Simulation summary

rutile titania (P42/mnm, #136), nickel substitutional on titanium (NiTi), charge -2, spin 1, about D2h symmetry, nucleus: Ti with 6 O at 1.87 to 2.01 Å, 2.9 Å from the atom with the most spin, mean of 2 alike / r2SCAN on HSE06 geometries (remark: not checked against measurements) / nuclear quadrupole coupling constant C_Q of ⁴⁷Ti: 20.1 MHz
AlN (aluminium nitride), titanium substitutional on aluminum adjacent to a zirconium substitutional on aluminum (TiAl–ZrAl), charge -1, spin 1/2, about Cs symmetry, nucleus: Ti with 4 N at 2.01 to 2.09 Å, part of the defect, 2.66 Å from the atom with the most spin / PBEsol on HSE06 geometries (remark: not checked against measurements; the ground state is unsure) / nuclear quadrupole coupling constant C_Q of ⁴⁷Ti: -32.5 MHz
antiferrodistortive strontium titanium oxide, palladium substitutional on titanium (PdTi), charge -2, spin 1, about Ci symmetry, nucleus: Ti with 6 O at 1.80 to 2.02 Å, 3.89 Å from the atom with the most spin, mean of 2 alike / HSE06 (remark: not checked against measurements; some of the distortion may be the host's own) / nuclear quadrupole coupling constant C_Q of ⁴⁷Ti: -28.1 MHz / asymmetry parameter η: 0.31
orthorhombic HfO2 (hafnium dioxide) (Pca21, #29), titanium substitutional on hafnium adjacent to an oxygen vacancy (TiHf–VO), charge -1, spin 1/2, on the O site with 4 Hf at a mean 2.18 Å, about C1 symmetry, nucleus: Ti with 6 O at 1.99 to 2.56 Å, part of the defect and with the most spin / HSE06 (remark: not checked against measurements; the electron may be partly the host's own) / nuclear quadrupole coupling constant C_Q of ⁴⁷Ti: 40.7 MHz / asymmetry parameter η: 0.47
β-Ga2O3 (C2/m), Ti on Ga's site next to a vacancy of Ga, charge +1, spin 1/2, on the Ga site with 4 O at a mean 1.84 Å and the Ga site with 4 O at a mean 1.84 Å, about C2 symmetry, nucleus: Ti with 6 O at 1.86 to 2.05 Å, part of the defect, 3.67 Å from the atom with the most spin / PBEsol on HSE06 geometries (remark: not checked against measurements; the ground state is unsure; may be spin-contaminated) / nuclear quadrupole coupling constant C_Q of ⁴⁷Ti: 17.1 MHz